PaBr4 (I41/amd) by r2SCAN+rVV10 => energy of formation -1.68 eV/atom; vs lab value: formation enthalpy = -824 kJ/mol (298 K)
AgGa$_{8}$Al$_{6}$ (P-3) by DFT-r2SCAN => permittivity at 633 nm (ε1) -33, permittivity at 633 nm (ε2) 29
NiFeTeO6 (P42nm) by r2SCAN+U => mean Bader charge (Ni) 1.50 e, mean Bader charge (Fe) 2.00 e, mean Bader charge (Te) 3.43 e, mean Bader charge (O) -1.16 e
Na$_{4}$ZnP$_{6}$O$_{18}$·6H$_{2}$O (P-1) by DFT-r2SCAN => mean Bader charge (Na) 0.90 e, mean Bader charge (Zn) 1.46 e, mean Bader charge (H) 0.63 e, mean Bader charge (P) 3.87 e, mean Bader charge (O) -1.49 e